Simulation summary

[r2SCAN+rVV10] near-interface S vacancy complexed with 2 H atoms at a-SiO2/monolayer MoS2, distance to interface 1 = 1.5 Å, in 1L-MoS2 (remark: one site in one model; not checked against measurements): passivation reaction energy (negative if exothermic) exchanging atoms with H2 molecules at a Fermi level at mid-gap of monolayer MoS2 = -0.27 eV
[LAK on r2SCAN geometries] a-InGaZnO4 at a low density of 5.24 g/cm³, O atom (bonded to 1 In, 1 Ga and 2 Zn; to 1 Ga and 2 Zn without the defect; 3.26 Å from the defect) at interstitial H (charge +1; as a hydroxyl; nearest metals Zn at 2.4 Å, Zn at 2.4 Å, Zn at 2.7 Å, In at 2.8 Å and Ga at 2.9 Å) (remark: such values missed their lab check; a learned potential made the glass; includes a lasting rearrangement of the glass): ¹⁷O quadrupole coupling C_Q (eQV_zz/h) = 1.57 MHz
[r2SCAN+rVV10//rev-vdW-DF2] elementary step CH3N(CH3)CH2C(CH3)O* + * → CH3CCH2N(CH3)CH3* + O* on NiAl(100) with Al termination (remark: the same calculation in rev-vdW-DF2 missed its lab check): activation energy (Ea) relative to the adsorbed reactant state = 0.82 eV, apparent activation barrier, referenced to the gas-phase reactant = -2.82 eV
[HSE06 on r2SCAN geometries] In-Ga-O in the amorphous phase (In:Ga at. ratio 1:2), O atom (bonded to 2 In and 1 Ga; 2.57 Å from the defect) at an O vacancy holding one H (charge +1; as H on metal; the missing O was bonded to 1 In and 3 Ga; nearest metals Ga at 1.9 Å, Ga at 1.9 Å, Ga at 2.2 Å, In at 2.3 Å and Ga at 3.4 Å) (remark: such values missed their lab check; a learned potential made the glass): ¹⁷O quadrupole coupling C_Q (eQV_zz/h) = -4.17 MHz